Simulation summary

We ran PBEsol on the band of the Zn-C stretch of CH2 bonded to C and Zn (one mode per cell) at the reacting site after the step ZnEt2 → ZnEt* + Et* on bare Ru(0001) (1.0 nm² cell) (remark: such values missed their lab check in r2SCAN+rVV10; the product may have lower forms) and found that its harmonic frequency is 503 cm⁻¹.
When the band of the antisymmetric deformation of CH3 bonded to O (2 modes per cell) at the reacting site after the step O-H* + Hf(MeCp)2Me(OMe) → O-Hf(MeCp)Me(OMe)* + MeCpH on α-cristobalite SiO2(101) with 4.9 single silanols per nm² (1.6 nm² cell) is calculated with PBEsol (remark: such values missed their lab check in r2SCAN+rVV10; the product may have lower forms), the mean harmonic wavenumber weighted by IR intensity is 1421 cm⁻¹.
When the band of the rock of SiH2 bonded to Cl and Si (mixed with the motion of the slab's own bonds; one mode per cell) at the reacting site after the step SiH2Cl2(g) → SiH2Cl* + Cl* (at two neighbouring top atoms (bare Si and bare Si)) on otherwise H-covered Si(111) (1.2 nm² cell) is calculated with PBEsol (remark: the product may have lower forms), the harmonic frequency is 456 cm⁻¹.
When the band of the O-H stretch of hydrogen-bonded OH bonded to two Zr (one mode per cell) at the reacting site after the step O-H* + HfCl4 → O-HfCl3* + HCl on hydroxylated monoclinic ZrO2(-111) (bridging OH density 4.5 nm⁻²) (A_cell = 1.3 nm²) is calculated with PBEsol (remark: such values missed their lab check in r2SCAN+rVV10; the product may have lower forms), the harmonic frequency is 3483 cm⁻¹.
When the band of the Hf-Cl stretch of Cl bonded to Hf (one mode per cell) at the reacting site before the step HfCl3* → HfCl2* + Cl* (earlier: HfCl4 dissociates at its bond to Cl) on pristine m-HfO2(-111) surface (A_cell = 1.3 nm²) is calculated with rev-vdW-DF2 (remark: such values missed their lab check in r2SCAN+rVV10), the harmonic frequency is 389 cm⁻¹.
When the band of the antisymmetric Ti-Cl stretch of Cl bonded to Rh and Ti (one mode per cell) at the reacting site after the step TiCl3* → TiCl2* + Cl* (earlier: TiCl4 dissociates at its bond to Cl) on bare Rh(111) (1.0 nm² cell) is calculated with rev-vdW-DF2 (remark: such values missed their lab check in r2SCAN+rVV10; the product may have lower forms), the harmonic frequency is 381 cm⁻¹.
When the band of the C-C stretch of CH3 bonded to C (mixed with the C-C stretch of C bonded to three C and Ru; the lower in wavenumber of 2 such; one mode per cell) at the reacting site after the step Ru(dmbd)(CO)3 → Ru(dmbd)(CO)2* + CO* (dmbd = 2,3-dimethylbutadiene) on bare molybdenum (110) substrate (A_cell = 1.1 nm²) is calculated with r2SCAN+rVV10 (remark: such values missed their lab check in r2SCAN+rVV10; the product may have lower forms), the harmonic frequency is 728 cm⁻¹ and the harmonic wavenumber ν̃ of the deuterated analogue (D instead of H) is 645 cm⁻¹.
When the (F(i)–Sn(Ga)) defect complex in wurtzite gallium nitride (charge +1, C1 symmetry, local vibrational mode: the highest of 3, mostly of atoms other than the defect's F) is calculated with r2SCAN (remark: may lie within the host's longitudinal optical band), the harmonic vibrational frequency is 759 cm⁻¹.
When F on O's site next to P on Si's site in ZrSiO4 in I41/amd (charge 0, Cs symmetry, local vibrational mode: the only one, mostly of atoms other than the defect's P and F, in a phonon gap) is calculated with PBEsol at r2SCAN's lattice (remark: its lab check passed, but had no case like this), the harmonic vibrational frequency is 815 cm⁻¹.
When the band of the bend of CH bonded to two C and Ru (mixed with the C-C stretch of CH2 bonded to two C; the 7th highest in wavenumber of 7 such; 3 modes per cell) at the reacting site after the step Ru(chd)(CO)3 → Ru(chd)(CO)2* + CO (chd = 1,3-cyclohexadiene) on β-Si3N4(0001) with 6.0 NH2 and 6.0 NH per nm² (1.5 nm² cell) is calculated with rev-vdW-DF2 (remark: such values missed their lab check in r2SCAN+rVV10; the product may have lower forms), the mean harmonic wavenumber weighted by IR intensity is 830 cm⁻¹.
When N on Ge's site next to N on Ge's site in diamond-cubic Ge in Fd-3m (at the measured lattice, charge 0, D3d symmetry, local vibrational mode: the 2nd highest of 3, shared by the defect's N and N, 2-fold degenerate) is calculated with PBEsol (remark: the cell may be too small), the harmonic mode frequency ω (64-site supercell, Brillouin zone sampled at one point) is 573 cm⁻¹.